First-principles data

Formula	Case	Method	Remark	Stable charge across the gap of Si [e]
Si dangling bond (backed by two O and one Si) with B in place of the Si near the interface of SiO2 on Si(110)	z = 1.4 Å into amorphous SiO₂, with z = 0 at interface 1	r2SCAN meta-GGA	one site in one model; shallow levels aren't counted	0.00
O vacancy with added F near the interface of La-doped HfO2/SiO2 on Si(001)	0.2 Å into the amorphous HfO2 from interface 2, the first interface of SiO2 with HfO2	r2SCAN meta-GGA	one site in one model; shallow levels aren't counted	1